First-principles data

[PBE+D3(BJ)] Mo2ReS5Se (Cm): a = 15.18 angstrom, cell length b = 3.148 angstrom, cell parameter along the c axis = 7.072 angstrom, crystal density = 6.518 g/cm^3, mean distance to the closest neighbouring atom = 2.396 angstrom, conventional-cell β = 111.5 deg